First-principles data

We ran transition-state theory on r²SCAN+rVV10 on the reaction Ru(tmm)(CO)3 → Ru(tmm)(CO)2* + CO (Ru(tmm)(CO)3 = tricarbonyl(trimethylenemethane)ruthenium) on beta-Si3N4 (0001) with 6.0 OH and 6.0 NH groups per nm² (supercell area 1.50 nm², p_gas = 10 Pa) (remark: this method missed its lab check on sticking probabilities; the slab has a lower form; with estimated vibrations) and found that its log10(net TOF / s⁻¹) at 150 °C, without competing reactions is -14.3, its log10(net TOF / s⁻¹) at 250 °C, without competing reactions is -11.6, its log10(net TOF / s⁻¹) at 350 °C, without competing reactions is -9.8 and its log10(net TOF / s⁻¹) at 450 °C, without competing reactions is -8.4.
We ran r²SCAN+rVV10 on the reaction O-H* + AlMe2(OiPr) → O-AlMe2* + iPrOH (first ligand exchange) on hydroxylated α-Al2O3(0001), with 15.3 bridging OH per nm² (A_cell = 1.37 nm²) (remark: this method missed its lab check on barriers) and found that its Ea (from the adsorbed state) is 0.59 eV, its ΔE‡ relative to separated reactants is -1.68 eV, its reverse barrier from the adsorbed products is 0.38 eV and its overall Ea (max. rise from any state to a later state, incl. desorption) is 1.62 eV.
We ran r2SCAN on an In atom (neighbours O at 2.11, 2.11, 2.13, 2.14 and 2.14 Å; nearest metal Ga at 2.98 Å; 2.37 Å from the defect) at an O vacancy (charge +1; the missing O was bonded to 3 In and 1 Zn; nearest metals In at 2.1 Å, In at 2.3 Å, In at 2.4 Å, Zn at 2.4 Å and Zn at 3.0 Å) in non-crystalline InGaZnO4 (remark: a learned potential made the glass; it may ionize in a larger cell; this form is never the stable one in HSE06) and found that its atomic s spin population ρs in the PAW sphere is 0.009 electrons, its atomic p spin population (PAW sphere) is 0.005 electrons and its d-projected spin population within the atomic PAW sphere is 0.004 electrons.
We ran r²SCAN+rVV10 on Cr on Mo's site beside O on S's site in free-standing monolayer 2H-MoS2 and found that its q at EF = E_VBM + Eg/2 is 0.00 e.
We ran HSE06 on As in an interstitial position in C-type Sc2O3 (remark: a lower state may be missing; the guest may have taken a host atom's site; the host's gap may be too narrow; this method missed its lab check) and found that its (+1/-3) thermodynamic transition level above the valence band edge is 4.05 eV and its (+1/-3) thermodynamic transition level below the conduction band edge is 1.66 eV.
When monoclinic (P21/c) ZrO2 with Ce on 6.25% of the cation sites (clamped to the polar phase's (111) plane at -3% biaxial strain, in its own lowest orientation, one quasi-random Zr30Ce2O64 cell) is calculated with HSE06 on r²SCAN+rVV10 geometries (remark: not checked against measurements), the energy referenced to the polar Pca21 film is 7.5 meV per formula unit.
When an In atom (neighbours O at 2.05, 2.12, 2.14, 2.18 and 2.53 Å; nearest metal Zn at 3.13 Å; 2.11 Å from the defect) at an O vacancy (charge +1; the missing O was bonded to 1 In, 1 Ga and 1 Zn; nearest metals Ga at 1.7 Å, Zn at 1.9 Å, In at 2.1 Å, In at 3.2 Å and Ga at 3.3 Å) in amorphous mixed oxide of indium, gallium and zinc in the atomic proportions 4:2:3 is calculated with HSE06 on r²SCAN geometries (remark: a learned potential made the glass; this form is never the stable one in HSE06), the atomic s spin population ρs in the PAW sphere is 0.002 electrons, the atomic p spin population (PAW sphere) is 0.006 electrons and the d-projected spin population within the atomic PAW sphere is 0.009 electrons.
We ran PBE0-D3(BJ)//ωB97X-D3(BJ) on the gas-phase dissociative electron attachment e⁻ + RuCl2 → RuCl + Cl⁻ (remark: not checked against measurements) and found that its Eth (thermochemical, 0 K) is 0.48 eV.
We ran RPBE on rescaled r²SCAN geometries on a suspended (110)-oriented film, 0.68 nm in thickness, of MoSi2 (space group I4/mmm, No. 139) (3-monolayer film, J ∥ [1-1-1], 300 K) (remark: not checked against measurements) and found that its ballistic conductance per width G/W at -0.2 eV relative to the Fermi level is 7.03 G₀/nm, its ballistic conductance per width G/W at -0.1 eV relative to the Fermi level is 5.76 G₀/nm, its ballistic conductance per width G/W at +0.1 eV relative to the Fermi level is 4.32 G₀/nm and its ballistic conductance per width G/W at +0.2 eV relative to the Fermi level is 3.46 G₀/nm.
We ran PBEsol on Mg on Ta's site in θ-TaN (space group P-6m2) (remark: not checked against measurements) and found that its formation energy change ΔE_form for a -1.5% hydrostatic change in cell volume is -16 meV, its formation energy change ΔE_form for a +1.5% hydrostatic change in cell volume is 4 meV, its ΔEf at -2% biaxial strain in the (001) plane is 60 meV, its ΔEf at +2% biaxial strain in the (001) plane is -144 meV, its ΔE^f (σ ∥ [100], ε = -1%) is 20 meV and its ΔE^f (σ ∥ [100], ε = +1%) is -17 meV.
When TiS (space group P-6m2, No. 187) (cell and coordinates from the r²SCAN meta-GGA) is calculated with PBEsol + Boltzmann transport with a constant mean free path (remark: the same calculation in r2SCAN missed its lab check; a component's sign depends on the scattering that is assumed), the ordinary low-field Hall coefficient RH for B ∥ a at 295 K (negative for electrons) is 41.9 ×10⁻¹⁰ m³/C, the normal Hall coefficient at 295 K in a weak magnetic field parallel to c (negative for n-type conduction) is -4.78 ×10⁻¹⁰ m³/C and the ordinary ⟨RH⟩ (295 K, B → 0, orientation average) is 26.3 ×10⁻¹⁰ m³/C.
We ran r2SCAN on P21/c Hf0.5Zr0.5O2 with 18.8% of the cations replaced by Sc, charge-balanced by O vacancies at 4.69% site concentration (zero stress, one Hf13Zr13Sc6O61 special quasirandom structure (SQS)) (remark: not checked against measurements) and found that its average ion-clamped dielectric constant ε∞ is 4.57.